Calculated properties

- interfacial Si dangling bond (O₂Si back-bonds) at the Si(110)/SiO2 interface, 1.4 Å into the amorphous SiO2 from interface 1, total charge 0, reaction: Si-H + H2O → Si-OH + H2: RPBE (remark: one path at one site in one model; not checked against measurements) initial state (IS) energy with the noninteracting neutral passivated defect and H2O gas molecule as the reference 0.19 eV, energy of the transition state with respect to a lone neutral passivated site and a free H2O molecule 1.86 eV
- near-interface Si dangling bond with three C back-bonds at nitrided SiO2 on polar-face 4H-SiC, 0.7 Å into the 4H-SiC from interface 1, the Si face, (0001), of 4H-SiC against nitrided SiO2, total charge 0, reaction: Si-H + H2O → Si-OH + H2: RPBE (remark: one path at one site in one model; not checked against measurements) initial state (IS) energy with the noninteracting neutral passivated defect and H2O gas molecule as the reference 0.99 eV, energy of the transition state with respect to a lone neutral passivated site and a free H2O molecule 2.29 eV, EFS relative to isolated neutral passivated site + H2O(g) -0.40 eV
- a Si dangling bond (backed by two Ge and one O) near the interface of HfO2/SiO2 on Si0.75Ge0.25(001) strained to Si, 0.4 Å into the Si0.75Ge0.25 from interface 4, the lower (001) face of Si0.75Ge0.25 against SiO2, total charge 0, reaction: among the atoms of Si-Cl + H2O, a step that breaks Si-Cl and forms Si-O, Hf-Cl and Cl-H: hybrid DFT (HSE06) (remark: one path at one site in one model; the reactants have a lower arrangement; not checked against measurements) initial state (IS) energy with the noninteracting neutral passivated defect and H2O gas molecule as the reference 0.44 eV
- Si DB with three Si nearest neighbours near the interface of Si(001)/SiO2/HfO2, 0.6 Å into the Si from interface 4, the lower (001) face of Si against SiO2, total charge 0, reaction: Si-F + H2O → Si-OH + HF: hybrid DFT (HSE06) (remark: one path at one site in one model; not checked against measurements) initial state (IS) energy with the noninteracting neutral passivated defect and H2O gas molecule as the reference 0.44 eV, energy of the transition state with respect to a lone neutral passivated site and a free H2O molecule 1.77 eV, EFS relative to isolated neutral passivated site + H2O(g) 0.77 eV